DFT results

Crystal, System, Theory, Remark, Oxygen-17 quadrupolar coupling C_Q [MHz]
am-InGaZnO4, "O atom (bonded to 3 Ga; 3.83 Å from the defect) at an O vacancy (charge +2; the missing O was bonded to 1 In and 2 Ga; nearest metals Ga at 1.9 Å, Ga at 2.2 Å, In at 2.3 Å, Zn at 2.8 Å and Zn at 2.9 Å)", LAK on r2SCAN geometries, such values missed their lab check; a learned potential made the glass, 4.62